crystal, space group, experimental value, method, remark, volumetric mass density [g cm⁻³]
Mg5Zn6Al, #71, -, r2SCAN, elastically unstable, 4.40
SrAgTaS4, #11, -, r²SCAN+rVV10, -, 4.96
Pb8O5(PO4)2, #12, -, r²SCAN+rVV10, -, 8.38
G-phase Ti6Co7Al16, -, -, r2SCAN, -, 4.71
YVO3, #74, -, r²SCAN+U, -, 5.49
Mg3Au2Ga2, #65, -, r2SCAN, elastically unstable, 8.05
BaRh4B, P6/mmm, -, r2SCAN, -, 9.50
Y2PtAg3, #25, -, r2SCAN, -, 8.89
lead(II) zirconate (PbZrO3), #167, PbZrO3 (Pbam): density = 8.3 g/cm³, r2SCAN, -, 8.13
B2 plutonium telluride, -, "PuTe (NaCl type, Fm-3m): density = 10.33 g/cm³ (from X-ray cell)", r²SCAN+rVV10, -, 11.2
BaScBS4, #11, -, r2SCAN, elastically unstable, 3.61
Mg3AgGa12, #123, -, r2SCAN, -, 5.94
Ti2RuIr, Fm-3m, -, r2SCAN, -, 11.1
SrCuF6, #166, -, r2SCAN, -, 4.49
Ag6Se2S, #15, -, r2SCAN, elastically unstable, 6.45
InAlP2Se8, #16, -, r²SCAN+rVV10, elastically unstable, 3.86
Cu6Si, #166, -, r2SCAN, elastically unstable, 8.38
Ba4Zr3TiO12, #107, -, r2SCAN, -, 6.15
La2NiCuBi4, #115, -, r²SCAN+rVV10, -, 9.83
CaMgCrO4F, C2/c, -, r²SCAN+U, -, 3.40
BaNb2Xe5F22, #69, -, r2SCAN, elastically unstable, 3.99
Cs3NiCl5, C2/m, -, r²SCAN+U+rVV10, -, 3.55
AgAsSe2, P4mm, -, r2SCAN, -, 6.25
Ca3Fe2W2O12, #6, -, r²SCAN+U, -, 5.79
KCuUS3, Cmcm, -, r2SCAN, -, 5.04
V5P6O24Te, P1, -, r²SCAN+U, -, 3.61
In4Ti3Br12, #8, -, r²SCAN+U+rVV10, -, 4.45
Fe3Pt, #139, -, r2SCAN, -, 11.4
Y6FeBi2, #189, -, r²SCAN+rVV10, -, 6.61
YPt2Si2, #139, -, r2SCAN, elastically unstable, 10.4
GeS, P212121, GeS (amorphous): density = 3.31 g/cm³ (freshly precipitated powder), r2SCAN, elastically unstable, 3.75
potassium hexafluoroplatinate(V) (KPtF6), #148, -, r2SCAN, elastically unstable, 5.03